Computed values

Crystal  System  Functional  Remark  Result
Si(001)-2x1:H containing one C atom in the subsurface position right below the reaction site  reaction SiCl2(g) + H* → SiHCl2* (insertion in a surface bond) at a surface Si atom, 2.36 nm² supercell  r²SCAN+rVV10  -  Si–Si distance for the bond formed in the reaction, in the product 2.34 Å; new Si-H bond length in the product 1.48 Å
clean (001) surface of silicon with 2×1 periodicity  reaction SiHCl3(g) → SiCl3* + H* (dissociative adsorption) at neighbouring atoms of two dimers in one row (bare Si and bare Si), 2.36 nm² supercell  r²SCAN+rVV10  the path was followed in a higher electronic state  Si–Si distance for the bond formed in the reaction, in the product 2.32 Å; new H-Si bond length in the product 1.49 Å
Si0.5Ge0.5(100)-(2×1), with one H on each dimer atom  reaction Si-H* + SiH3(NiPr2) → Si-SiH3* + HNiPr2 (ligand exchange on a hydrogen-ended surface), 1.22 nm² cell  r²SCAN+rVV10  one random arrangement of the alloy  Si–Si distance for the bond formed in the reaction, in the product 2.33 Å